Simulation summary

According to r2SCAN with HSE06 band edges, V_Li in lithium orthogermanate [Cmcm, orthorhombic] (site 8g at 0.15 0.27 0.25) (remark: further charges may be stable) has a (0/−) defect level above the top of the valence band of 1.52 eV and a (0/−) defect level below the bottom of the conduction band of 4.67 eV.